MoBiO4 (#63); a learned potential, harmonic, on a structure that the potential relaxed and DFT didn't; lowest optical phonon at Γ (negative if imaginary) by a learned potential: 48 cm⁻¹; highest phonon at Γ without the LO shift by a learned potential: 739 cm⁻¹; lowest phonon among the waves that double the cell (negative if imaginary) by a learned potential: 34 cm⁻¹; most imaginary phonon (negative, or 0 if there is none) by a learned potential: 0 cm⁻¹; top of the phonon spectrum by a learned potential: 819 cm⁻¹; mean phonon frequency by a learned potential: 335 cm⁻¹
Ba3In2O5Te (P4/mmm); a learned potential, harmonic, on a structure that the potential relaxed and DFT didn't; lowest optical phonon at Γ (negative if imaginary) by a learned potential: 54 cm⁻¹; highest phonon at Γ without the LO shift by a learned potential: 729 cm⁻¹; lowest phonon among the waves that double the cell (negative if imaginary) by a learned potential: 29 cm⁻¹; most imaginary phonon (negative, or 0 if there is none) by a learned potential: 0 cm⁻¹; top of the phonon spectrum by a learned potential: 758 cm⁻¹; mean phonon frequency by a learned potential: 225 cm⁻¹
HgMg2S3 (#43); a learned potential, harmonic, on a structure that the potential relaxed and DFT didn't; lowest optical phonon at Γ (negative if imaginary) by a learned potential: 31 cm⁻¹; highest phonon at Γ without the LO shift by a learned potential: 390 cm⁻¹; lowest phonon among the waves that double the cell (negative if imaginary) by a learned potential: 20 cm⁻¹; most imaginary phonon (negative, or 0 if there is none) by a learned potential: 0 cm⁻¹; top of the phonon spectrum by a learned potential: 418 cm⁻¹; mean phonon frequency by a learned potential: 222 cm⁻¹
Ti26Zr27C54As (#2), element: As; a learned potential, harmonic, on a structure that the potential relaxed and DFT didn't; lowest optical phonon at Γ (negative if imaginary) by a learned potential: 71 cm⁻¹; highest phonon at Γ without the LO shift by a learned potential: 695 cm⁻¹; lowest phonon among the waves that double the cell (negative if imaginary) by a learned potential: 68 cm⁻¹; most imaginary phonon (negative, or 0 if there is none) by a learned potential: 0 cm⁻¹; top of the phonon spectrum by a learned potential: 705 cm⁻¹; mean phonon frequency by a learned potential: 409 cm⁻¹
In8CuY7Te16 (#166), element: Cu; a learned potential, harmonic, on a structure that the potential relaxed and DFT didn't; lowest optical phonon at Γ (negative if imaginary) by a learned potential: -36 cm⁻¹; highest phonon at Γ without the LO shift by a learned potential: 187 cm⁻¹; lowest phonon among the waves that double the cell (negative if imaginary) by a learned potential: -36 cm⁻¹; most imaginary phonon (negative, or 0 if there is none) by a learned potential: -36 cm⁻¹; top of the phonon spectrum by a learned potential: 190 cm⁻¹
Sn3Sr24SiO32 (#221); a learned potential, harmonic, on a structure that the potential relaxed and DFT didn't; lowest optical phonon at Γ (negative if imaginary) by a learned potential: 75 cm⁻¹; highest phonon at Γ without the LO shift by a learned potential: 561 cm⁻¹; lowest phonon among the waves that double the cell (negative if imaginary) by a learned potential: 51 cm⁻¹; most imaginary phonon (negative, or 0 if there is none) by a learned potential: 0 cm⁻¹; top of the phonon spectrum by a learned potential: 592 cm⁻¹; mean phonon frequency by a learned potential: 269 cm⁻¹
Al11Sc12SbN24 (#6); a learned potential, harmonic, on a structure that the potential relaxed and DFT didn't; lowest optical phonon at Γ (negative if imaginary) by a learned potential: -100 cm⁻¹; highest phonon at Γ without the LO shift by a learned potential: 798 cm⁻¹; lowest phonon among the waves that double the cell (negative if imaginary) by a learned potential: -124 cm⁻¹; most imaginary phonon (negative, or 0 if there is none) by a learned potential: -124 cm⁻¹; top of the phonon spectrum by a learned potential: 863 cm⁻¹
Ag3PTe4 (#31); a learned potential, harmonic, on a structure that the potential relaxed and DFT didn't; lowest optical phonon at Γ (negative if imaginary) by a learned potential: 17 cm⁻¹; highest phonon at Γ without the LO shift by a learned potential: 365 cm⁻¹; lowest phonon among the waves that double the cell (negative if imaginary) by a learned potential: -6 cm⁻¹; top of the phonon spectrum by a learned potential: 366 cm⁻¹
L12 Pt3Sc (#221); a learned potential, harmonic, on a structure that the potential relaxed and DFT didn't; lowest optical phonon at Γ (negative if imaginary) by a learned potential: 129 cm⁻¹; highest phonon at Γ without the LO shift by a learned potential: 245 cm⁻¹; lowest phonon among the waves that double the cell (negative if imaginary) by a learned potential: 93 cm⁻¹; most imaginary phonon (negative, or 0 if there is none) by a learned potential: 0 cm⁻¹; top of the phonon spectrum by a learned potential: 276 cm⁻¹; mean phonon frequency by a learned potential: 155 cm⁻¹
SnSeS (#14); a learned potential, harmonic, on a structure that the potential relaxed and DFT didn't; lowest optical phonon at Γ (negative if imaginary) by a learned potential: 40 cm⁻¹; highest phonon at Γ without the LO shift by a learned potential: 377 cm⁻¹; lowest phonon among the waves that double the cell (negative if imaginary) by a learned potential: 22 cm⁻¹; most imaginary phonon (negative, or 0 if there is none) by a learned potential: 0 cm⁻¹; top of the phonon spectrum by a learned potential: 378 cm⁻¹; mean phonon frequency by a learned potential: 172 cm⁻¹
distorted antiperovskite Ca3AsN; a learned potential, harmonic, on a structure that the potential relaxed and DFT didn't; lowest optical phonon at Γ (negative if imaginary) by a learned potential: 38 cm⁻¹; highest phonon at Γ without the LO shift by a learned potential: 507 cm⁻¹; lowest phonon among the waves that double the cell (negative if imaginary) by a learned potential: 35 cm⁻¹; most imaginary phonon (negative, or 0 if there is none) by a learned potential: 0 cm⁻¹; top of the phonon spectrum by a learned potential: 508 cm⁻¹; mean phonon frequency by a learned potential: 220 cm⁻¹
FeCd11As24 (C222); a learned potential, harmonic, on a structure that the potential relaxed and DFT didn't; lowest optical phonon at Γ (negative if imaginary) by a learned potential: 35 cm⁻¹; highest phonon at Γ without the LO shift by a learned potential: 269 cm⁻¹; lowest phonon among the waves that double the cell (negative if imaginary) by a learned potential: 18 cm⁻¹; most imaginary phonon (negative, or 0 if there is none) by a learned potential: 0 cm⁻¹; top of the phonon spectrum by a learned potential: 269 cm⁻¹; mean phonon frequency by a learned potential: 148 cm⁻¹
MoZnSr2O6 (#87); a learned potential, harmonic, on a structure that the potential relaxed and DFT didn't; lowest optical phonon at Γ (negative if imaginary) by a learned potential: 40 cm⁻¹; highest phonon at Γ without the LO shift by a learned potential: 834 cm⁻¹; lowest phonon among the waves that double the cell (negative if imaginary) by a learned potential: 23 cm⁻¹; most imaginary phonon (negative, or 0 if there is none) by a learned potential: 0 cm⁻¹; top of the phonon spectrum by a learned potential: 834 cm⁻¹; mean phonon frequency by a learned potential: 314 cm⁻¹
Y2CaO4 (#62); a learned potential, harmonic, on a structure that the potential relaxed and DFT didn't; lowest optical phonon at Γ (negative if imaginary) by a learned potential: 62 cm⁻¹; highest phonon at Γ without the LO shift by a learned potential: 664 cm⁻¹; lowest phonon among the waves that double the cell (negative if imaginary) by a learned potential: 48 cm⁻¹; most imaginary phonon (negative, or 0 if there is none) by a learned potential: 0 cm⁻¹; top of the phonon spectrum by a learned potential: 696 cm⁻¹; mean phonon frequency by a learned potential: 307 cm⁻¹
CaMg7V8O16 (P-1); a learned potential, harmonic, on a structure that the potential relaxed and DFT didn't; lowest optical phonon at Γ (negative if imaginary) by a learned potential: 167 cm⁻¹; highest phonon at Γ without the LO shift by a learned potential: 597 cm⁻¹; lowest phonon among the waves that double the cell (negative if imaginary) by a learned potential: 104 cm⁻¹; most imaginary phonon (negative, or 0 if there is none) by a learned potential: 0 cm⁻¹; top of the phonon spectrum by a learned potential: 625 cm⁻¹; mean phonon frequency by a learned potential: 368 cm⁻¹
MoLu2O6 (#15); a learned potential, harmonic, on a structure that the potential relaxed and DFT didn't; lowest optical phonon at Γ (negative if imaginary) by a learned potential: 75 cm⁻¹; highest phonon at Γ without the LO shift by a learned potential: 887 cm⁻¹; lowest phonon among the waves that double the cell (negative if imaginary) by a learned potential: 44 cm⁻¹; most imaginary phonon (negative, or 0 if there is none) by a learned potential: 0 cm⁻¹; top of the phonon spectrum by a learned potential: 904 cm⁻¹; mean phonon frequency by a learned potential: 364 cm⁻¹